Simulation summary

We ran DFT (r2SCAN) on Sb substituting for Ge (site 1 of 2) in Y8Ge5Te (I-4) (1 in 10) and found that its lattice parameter a is 8.980 angstrom, its c-axis length is 8.835 angstrom, its avg. dopant–NN distance (8 neighbors) is 3.145 angstrom and its volume change per atom is 1.082 %. We ran hybrid DFT (HSE06) on iron substituting for silicon (site 1 of 2) in B3Si (Imma) (site fraction 1/8) and found that its lattice parameter a is 8.405 angstrom, its unit cell dimension b is 12.57 angstrom, its c-axis length is 6.163 angstrom, its avg. dopant–NN distance (2 neighbors) is 2.107 angstrom and its volume change per atom is 0.553 %. When bismuth substituting for tellurium in HfMoS2Te2 (P-6m2) (12.5% Bi-doped) is calculated with r²SCAN+rVV10, the lattice parameter a is 3.313 angstrom, the c-axis length is 14.19 angstrom, the avg. dopant–NN distance (9 neighbors) is 3.258 angstrom and the volume change per atom is 0.469 %. We ran DFT (r2SCAN) on barium substituting for strontium (next to 1 Au and 2 Pd) in Sr8Pd5Au (I-4) (site fraction 1/16) and found that its lattice parameter a is 9.461 angstrom, its c-axis length is 9.412 angstrom, its avg. dopant–NN distance (3 neighbors) is 3.131 angstrom and its volume change per atom is 0.878 %. We ran DFT (r2SCAN) on Ba2IrCu (R3m) and found that its lattice parameter a is 4.390 angstrom and its c-axis length is 25.41 angstrom. We ran DFT (r2SCAN) on Tl substituting for Cd in chalcopyrite CdSiAs2 (I-42d) (1 in 8) and found that its lattice parameter a is 5.970 angstrom, its c-axis length is 10.90 angstrom, its avg. dopant–NN distance (4 neighbors) is 2.765 angstrom and its volume change per atom is 1.363 %. When arsenic substituting for germanium in LaFe3Ge2 (P63/mmc) (site fraction 1/12) is calculated with DFT (PBEsol), the lattice parameter a is 3.997 angstrom, the c-axis length is 13.92 angstrom, the avg. dopant–NN distance (4 neighbors) is 2.351 angstrom and the volume change per atom is -0.326 %. When nitrogen substituting for phosphorus in Sc2PAs (R-3m) (site fraction 1/13) is calculated with DFT (r2SCAN), the lattice parameter a is 3.793 angstrom, the c-axis length is 18.61 angstrom, the avg. dopant–NN distance (6 neighbors) is 2.455 angstrom and the volume change per atom is -1.639 %. We ran DFT (r2SCAN) on silver substituting for copper in Cu3Ge (P63/mmc) (site fraction 1/18) and found that its lattice parameter a is 5.283 angstrom, its c-axis length is 4.201 angstrom, its avg. dopant–NN distance (12 neighbors) is 2.678 angstrom and its volume change per atom is 2.425 %. We ran DFT (r2SCAN) on copper substituting for iron in Fe3Al2Ge (P63/mmc) (site fraction 1/18) and found that its lattice parameter a is 4.879 angstrom, its c-axis length is 7.553 angstrom, its avg. dopant–NN distance (12 neighbors) is 2.635 angstrom and its volume change per atom is 0.178 %. When MnNiZn6 (P4/mmm) is calculated with DFT (r2SCAN), the lattice parameter a is 5.331 angstrom and the c-axis length is 3.714 angstrom. We ran DFT (r2SCAN) on Sc substituting for Zr in MgZrRhIn (F-43m) (1 in 16) and found that its lattice parameter a is 6.601 angstrom, its avg. dopant–NN distance (8 neighbors) is 2.872 angstrom and its volume change per atom is 0.066 %.